Ni1 Ti1 Zn1 [P-62m] by r²SCAN → reflectance (λ = 450 nm) 57 %, reflectance (λ = 550 nm) 59 %, reflectance (λ = 633 nm) 59 %, reflectance (λ = 650 nm) 59 %
Co1 Fe2 Si1 [Immm] by r²SCAN → ε_2^inter(3 eV) 15, ε_2^inter(5 eV) 7.5
C16H4F10N4 [P-1] by r2SCAN + SOC → bandgap (r2SCAN, SOC included) 2.26 eV
Pd1 Rh5 Y6 [Cmmm] by r²SCAN → reflectance (λ = 450 nm) 34 %, reflectance (λ = 550 nm) 43 %, reflectance (λ = 633 nm) 57 %, reflectance (λ = 650 nm) 59 %
Au2 Cu3 Sr1 [P6/mmm] by r²SCAN → NN Cu–Au separation 2.63 angstrom, NN Sr–Au separation 3.14 angstrom
Rh4 Si3 Sn1 [Pm] by r²SCAN → density of states at the Fermi level with spin-orbit coupling 0.45 per eV per atom
C1 F6 N1 S3 Sb1 [P-1] by r2SCAN+rVV10 → formation energy per atom -1.39 eV/atom
Cr2 Hf1 Se6 Tl3 [C2/m] by HSE → calculated band gap 0.00 eV
Cl3 I1 Mo1 [Cc] by r2SCAN+U+rVV10 → cell volume per atom 27.1 Å^3/atom
Cu1 F8 Li2 Ru1 [Cmmm] by r²SCAN → cell volume per atom 11.0 Å^3/atom
Ga1 In1 Sc4 Zn2 [R-3m] by r²SCAN → average net Bader charge per Sc atom 1.40 e, average net Bader charge per Zn atom -1.17 e, average net Bader charge per In atom -1.48 e, average net Bader charge per Ga atom -1.78 e
Hf3 Mo2 Zn1 [Cmmm] by r²SCAN (remark: metallic, and in good metals electrons carry most of the heat) → B/G 2.49, longitudinal sound velocity 4.28 km/s, transverse elastic wave velocity v_t 2.19 km/s, mean acoustic wave velocity 2.45 km/s, Debye temp. 278 K, κ_min 0.70 W/(m·K)